DFT results

compound	case	method	remark	Rice-Wang change in work of separation per solute atom, solute on the TiSi₂ fracture surface (negative if embrittling) [eV]	segregation-induced change in W_sep per unit area (solute staying on the TiSi₂ fracture surface) [J m-2]
Co substituting for Si at the coincidence interface of C54 TiSi2(001) with two sheets of graphene	one solute atom per 0.59 nm², matched at 1:4 surface cells, rotated by 0.1°, graphene strained by -2.8% and -3.4%, with a the shortest axis and c the longest	r²SCAN+rVV10	the same calculation in r2SCAN missed its lab check; an idealized interface, with no sites tried inside the graphene; the fracture surfaces are metastable	-0.08	-0.02